compound  space group  case  functional  remark  result
the reaction SiBr3* → SiBr2* + Br* on Si-terminated HfSi(210) (axes b < c < a)  -  -  harmonic transition-state theory on rev-vdW-DF2  this method missed its lab check on barriers  log10(k_f/s⁻¹) at 200 °C 12.0; log10(k_f/s⁻¹) at 300 °C 12.1; log10(k_f/s⁻¹) at 400 °C 12.2; log₁₀(k_−1/s⁻¹), reverse step, per site with θ = 1 for each reacting adsorbate, T = 300 °C 8.0
Zn2SnO4 (P4122) with Sb on 6.25% of the Zn sites (1.5×10²¹ cm⁻³)  -  periodic array of neutral dopants, site beside 4 O, at the undoped r2SCAN lattice, site symmetry 2, no spin-orbit coupling  HSE06 on r²SCAN geometries  not checked against measurements; the Fermi level is uncertain  Fermi energy measured from the bottom of the conduction band 0.950 eV
gas-phase formation of InH3 and SiH3CH3 from InH2(CH3) and SiH4 via ligand exchange  -  -  transition-state theory with Eckart tunneling on ωB97M-V//ωB97X-D3(BJ)  not checked against measurements  log10 of the high-pressure-limit rate constant (cm³ molecule⁻¹ s⁻¹) at 100 °C -31.8; log10 of the high-pressure-limit rate constant (cm³ molecule⁻¹ s⁻¹) at 200 °C -27.8; log10 of the high-pressure-limit rate constant (cm³ molecule⁻¹ s⁻¹) at 300 °C -25.3; log10 of the high-pressure-limit rate constant (cm³ molecule⁻¹ s⁻¹) at 400 °C -23.4
near-surface diffusion of H deeper into Si/Ti-terminated Ti5Si3(0001)  -  10.4 at./nm² of adsorbed H (5 per simulation cell), weakest-bound atom migrating from the shallower (≤ 2.15 Å) to the deeper (2.15–4.3 Å) subsurface region, most stable site in each, others as surface spectators  rev-vdW-DF2  not checked against measurements  overall classical barrier height (ZPE excluded) 0.33 eV; ΔZPE‡ 0.03 eV; pre-exponential factor at 300 °C 8e+12 s⁻¹
first intermediate in the aqueous cleavage of the Si-O bond of Si(OH)3-OB(OH)2 (a cluster model of borosilicate glass) by H3PO4 with H3O⁺  -  3 further explicit waters, etchant at 1 mol/L, its parts already together, associative path; at this point: adduct  B3LYP-D4/C-PCM  -  distance between the central Si and the leaving O 1.732 Å
Si-N bond breaking by H2O, with assistance from H3PO4, in the water-solvated Si(NH2)3-NHSi(CH3)3 cluster model of SiCN  -  plus 3 explicit H2O, etchant conc. 1 M, proceeding associatively  LC-ωPBE-D3(BJ)/SMD//B3LYP-D4  this method missed its lab check; the change with temperature is unreliable; probably overstates the barrier, as another protonated group would leave first; another of the molecules may react from a side branch more easily; rough, as its top isn't a saddle; ωB97M-V's Si-N barriers are far below those from measured etch rates  log10 of the reaction rate per bond in 1/s from the Eyring equation at 80 °C with 1 M etchant 5.5; log10 of the reaction rate per bond in 1/s from the Eyring equation at 160 °C with 1 M etchant 7.3
4H-silicon carbide  -  Nb at the Si position (Nb_Si), 4H polytype, charge 0, spin 1/2, on the quasi-cubic site of Si, about C1 symmetry, nucleus: Si with 4 C at 1.86 to 1.91 Å, 3.02 Å from the atom with the most spin  HSE06 hybrid DFT  not fully relaxed; the isotropic part lacks core polarization  isotropic part of the ²⁹Si hyperfine tensor -41.9 MHz; b(²⁹Si) (A∥ = a + 2b) -1.37 MHz
Pb-doped InAs (F-43m, 2.8×10²⁰ cm⁻³, 1.56% of In sites substituted)  -  ordered neutral dopants, lattice constants fixed at pristine r2SCAN+rVV10 values  r2SCAN meta-GGA  not checked against measurements  ⟨Δa/a⟩ expected on full cell relaxation 0.130 %; relative change in lattice parameter per unit dopant concentration 4.67 Å³; calculated energy gap change attributable purely to doping-induced lattice strain -0.021 eV
clean (0001) surface of β-Si3N4  -  surface N atom (bonded to 2 Si, and to N of the adsorbate; 0.3 Å below the adsorbate-free surface's top heavy atom) beside intact adsorbed N2O, surface coverage 0.67 nm⁻²  PBEsol ΔSCF on r²SCAN+rVV10 geometries  its lab check passed, but had no case like this; the surface is metastable, as it has a lower form  BE(N 1s) relative to E_vac of the surface prior to adsorption (single-line experimental calibration) 404.99 eV; N 1s relative binding energy (substrate line set to zero) 2.18 eV
gaseous Ir(C2H5)Cl3I  -  -  ωB97M-V//ωB97X-D3(BJ)  -  2S+1 (ground state) 1
monoclinic gallium oxide  -  Li at the Ga position paired with Zr at the Ga position (Li_Ga–Zr_Ga), charge +1, spin 1, on the Ga site with 4 O at a mean 1.84 Å and the Ga site with 6 O at a mean 2.00 Å, about C1 symmetry, nucleus: O with 2 Ga at 1.89 to 2.01 Å and 1 Li at 1.92 Å, 2.99 Å from the atom with the most spin  r²SCAN on HSE06 geometries  -  ¹⁷O quadrupolar coupling constant C_Q -11.1 MHz; Voronoi spin population of the atom 0.762 electrons
α-cristobalite SiO2(101) with 4.9 single silanols per nm²  -  band of the O-H stretch of OH bonded to Si (one mode per cell) at the reacting site after the step O-SiMe3* + MoO2Cl2 → O-MoO2Cl* + SiMe3Cl (earlier: SiMe3(NMe2) binds at O-H and loses NMe2 as HNMe2), 1.6 nm² cell  DFT (PBEsol)  such values missed their lab check in r2SCAN+rVV10; the product may have lower forms  band position (harmonic approximation) 3740 cm⁻¹
SnO2(110) (rutile, initially clean) + 2.3 HF(ads) per nm²  -  periodic surface cell, 1.29 nm² in area  rev-vdW-DF2//r²SCAN+rVV10  sensitive to the slab's thickness  shift of the vacuum level from the unmodified surface, relative to the potential deep in the slab 0.14 eV
Ga-Zn-O in the amorphous phase (Ga:Zn at. ratio 5:1)  -  O atom (bonded to 2 Ga and 1 Zn at 1.84 to 1.94 Å), quenched structure 5, no defects  LAK on r²SCAN geometries  such values missed their lab check; a learned potential made the glass  ¹⁷O NMR quadrupolar coupling parameter C_Q 5.28 MHz
Langmuir–Hinshelwood step Co(tmeda)Cl2* + Si* → Co(tmeda)Cl* + SiCl* on Co(0001)  -  tmeda: tetramethylethylenediamine  harmonic transition-state theory on r²SCAN+rVV10//rev-vdW-DF2  the same calculation in rev-vdW-DF2 missed its lab check on barriers; a pose with a barely broken bond is lower; close to its periodic image, so may depend on the cell's size; only an estimate, as no saddle converged; further bonds break past the saddle  log₁₀(k_−1/s⁻¹), reverse step, per site with θ = 1 for each reacting adsorbate, T = 300 °C 9.9
hydroxylated (-111) surface of monoclinic ZrO2 with 4.5 bridging OH groups per nm²  -  surface O atom (bonded to H and Zr, and to Mg of the adsorbate; 0.5 Å above the adsorbate-free surface's top heavy atom) beside intact adsorbed MgCp2, surface coverage 0.75 nm⁻²  r²SCAN+rVV10  partly dissociated, with a bond stretched by over 18%; a bond of the surface opens  d_O-H 0.96 Å; d_O-Zr 2.13 Å; r(O_surf–Mg_ads) 2.00 Å
vitreous TiSi2O6  -  one CH4 molecule, at one cell's bottleneck, in a ring of 4 Ti, 4 Si and 8 O atoms, centred 1.79 Å from the nearest atom of the undisturbed glass, closest contact H to O 2.20 Å  transition-state theory on r²SCAN+rVV10  not checked against measurements; a learned potential made the glass; bonds of the glass change; uncertain by an order of magnitude or more; a real film may be far more permeable  decimal logarithm of the permeability P (mol m⁻¹ s⁻¹ Pa⁻¹) of that simulation cell in the dilute-gas limit at 25 °C -47.8; decimal logarithm of the permeability P (mol m⁻¹ s⁻¹ Pa⁻¹) of that simulation cell in the dilute-gas limit at 200 °C -35.8; decimal logarithm of the permeability P (mol m⁻¹ s⁻¹ Pa⁻¹) of that simulation cell in the dilute-gas limit at 400 °C -29.7; decimal logarithm of the permeability P (mol m⁻¹ s⁻¹ Pa⁻¹) of that simulation cell in the dilute-gas limit at 900 °C -23.3
sapphire (alumina)  -  Ca at the Al position paired with a H interstitial defect (Ca_Al–H_i), charge -1, spin 1/2, about C1 symmetry, nucleus: Ca with 6 O at 2.07 to 2.29 Å, part of the defect, 2.71 Å from the atom with the most spin  DD-PBE0 on HSE06 geometries  this charge is never the stable one; the isotropic part lacks core polarization  ⁴³Ca Fermi contact coupling 1.40 MHz; anisotropic ⁴³Ca hyperfine constant b (A∥ = a + 2b) -0.12 MHz
single-atom Cl adsorbate on the Se face of unsupported Janus 2H WSSe monolayer  -  -  r²SCAN+rVV10  such values missed their lab check  (0/−) thermodynamic transition level above the valence band edge 0.61 eV; (0/−) thermodynamic transition level below the conduction band edge 1.24 eV; ε(0/-1) vs. vacuum -5.06 eV
F on O's site in amorphous In-Zn oxide (In:Zn = 1:5)  -  at an O site originally bonded to Zn at 2.02 Å, Zn at 2.04 Å, Zn at 2.05 Å, In at 2.30 Å  HSE06 hybrid DFT  a learned potential made the glass; not checked against measurements; one site in one model  Fermi level, counted upwards from the conduction band minimum, at which the ion takes two electrons and parts into a neutral O vacancy and a distant ion (charge +1) 0.66 eV
P63mc 4H-SiC with 6.25% Se occupancy of the C sublattice (3.0×10²¹ cm⁻³)  -  periodic neutral dopants, site beside 4 Si (hexagonal), r2SCAN lattice of the undoped material, dopant site symmetry 3m  r2SCAN meta-GGA  not checked against measurements; the structure may be peculiar to so small a cell; another form is close in energy, and other methods may prefer it  ⟨d_NN⟩ around Se 2.284 Å; shortest Se nearest-neighbor distance 2.224 Å; longest Se nearest-neighbor bond length 2.304 Å; off-site displacement of the selenium atom 0.08 Å; mean undoped-host bond length at the substitution site 1.886 Å; ⟨Δa/a⟩ expected on full cell relaxation 1.509 %
sphalerite-type ZnS(110) with a 2:1 mix of molecular and dissociated (SH + H) H2S, totaling one molecule per surface Zn  -  band of the S-H stretch of weakly hydrogen-bonded SH2 bonded to Zn (the highest in wavenumber of 3 such; one mode per cell) at the reacting site before the step S-H* + SiMe3(NMe2) → S-SiMe3* + HNMe2, computational cell 1.2 nm² in area  rev-vdW-DF2  not checked against measurements  I_IR per cell (E ⊥ surface) 16 km/mol
In-Ga-O in the amorphous phase (In:Ga at. ratio 3:1)  -  In atom (bonded to 5 O; to 6 O without the defect; 2.59 Å from the defect) at an O vacancy with one H 3.6 Å away (charge -1; as H on metal; the missing O was bonded to 3 In and 1 Ga; the metals nearest to the vacant site are Ga at 1.3 Å, In at 1.7 Å, In at 2.6 Å, In at 2.6 Å and In at 3.7 Å)  LAK on r²SCAN geometries  such values missed their lab check, which had only other elements; a learned potential made the glass; metals trap two of the electrons, and in HSE06 such forms are almost never as stable as charge +1  ¹¹⁵In nuclear quadrupole coupling constant (C_Q) -149 MHz
the aqueous cleavage of the Hf-O bond of Hf(OH)3-OZr(OH)3 (a cluster model of doped or mixed HfO2) by acid hydrolysis with H3O⁺  -  3 further explicit waters, etchant at 1 mol/L, hydrolysis  PBE0-D3(BJ)/SMD//B3LYP-D4  this method missed its lab check; a lower path may exist; the metal has fewer neighbors than in many solids, so may react far more easily than its film; the metal may hold too few waters; ωB97M-V's barriers on metals are below measured ones; forms with a further bridge, which can be much lower, were left out  free energy of activation ΔG_act (25 °C, max. rise from reactants or any prior minimum) 57.5 kJ/mol; log10 of the reaction rate per bond in 1/s from the Eyring equation at 25 °C with 1 M etchant 2.7
NaCl-type AlN with 12.5% Mg and 4.17% W substitution on the cation sublattice  -  fully relaxed, single Al40Mg6W2N48 SQS  r2SCAN meta-GGA  the same calculation in r2SCAN+rVV10 missed its lab check  total energy relative to the wurtzite structure 220.0 meV per formula unit
dinickel silicide  Pnma  Co2Si prototype, b < a < c setting, [001] tensile loading, other stresses relaxed to zero  r2SCAN meta-GGA  -  tensile modulus at low strain 253 GPa
amorphous phase of In-Ga-Zn-O with 2:1:3 cation stoichiometry  -  O atom (bonded to 1 In, 1 Ga and 1 Zn; 3.25 Å from the defect) at interstitial H (charge -1; as a hydroxyl; nearest metals Zn at 2.5 Å, Zn at 2.6 Å, In at 2.8 Å, Ga at 3.0 Å and In at 3.2 Å)  HSE06 on r²SCAN geometries  such values missed their lab check; a learned potential made the glass; it may ionize in a larger cell; metals trap two of the electrons, and in HSE06 such forms are almost never as stable as charge +1; includes a lasting rearrangement of the glass  ¹⁷O NMR quadrupolar coupling parameter C_Q 5.23 MHz
freestanding HfO2 membrane with (111) faces and 6 cation layers, derived from the polar oIII polymorph (Pca2_1)  -  c as polar axis, positive polar surface functionalized with OH⁻ and negative one with H⁺, areal density 1 per 45 Å² each  one-shot HSE06 on r²SCAN+rVV10 orbitals and geometries  this method missed its lab check; sensitive to the arrangement of H; the k-mesh can miss a band edge  IP (bulk VBM, P⁺ surface) 7.81 eV; bulk-referenced ionization potential of the negatively polarized surface 7.25 eV
polar orthorhombic (Pca21) HfO2 with La on 6.25% of the cation sites, compensating vacancies on 1.56% of the O sites and uncompensated vacancies on 1.56% of the O sites  -  stress-free, one quasi-random Hf30La2O62 cell, uniform polarization reversal with the polar and spacer layers swapping roles  DFT-LDA  not checked against measurements; an electronic state is unsure  ferroelectric switching energy barrier 76.4 meV per formula unit; energy of the polarization-reversed state with respect to the starting state, for a fixed dopant arrangement 31.7 meV per formula unit
Rh(111) (clean surface)  -  Br atom (bonded to Ti, and to 3 Rh of the surface) of intact adsorbed TiBr4, surface coverage 1.01 nm⁻²  PBEsol ΔSCF on r²SCAN+rVV10 geometries  not checked against measurements; partly dissociated, with a bond stretched by over 18%  ΔBE(Br 3d5/2) vs. Br bonded to Ti in TiBr4(g) (adsorbate-free surface work function Φ added) -1.71 eV
product complex of the gas-phase ligand exchange TiH(N(CH3)2)2Cl + SiH4 → TiH2(N(CH3)2)2 + SiH3Cl  -  in the singlet electronic state  PBE0-D3(BJ)//ωB97X-D3(BJ)  not checked against measurements  enthalpy at 298 K with respect to the infinitely separated reactants 69.0 kJ/mol
copper  Fm-3m  cleavage through a sheet of As on Cu sites in the (100) plane, As areal density 3.92 nm⁻², i.e. 1 per 4 in-plane primitive cells, uncharged cell, interlayer spacing 1.79 Å at the cut  r²SCAN+rVV10 on r²SCAN geometries  the same calculation in r2SCAN missed its lab check  E_seg per As atom (bulk → relaxed cleavage surface, negative values weaken cohesion) -1.24 eV; relative shift of the relaxed separation work from the pure-crystal value -19.1 %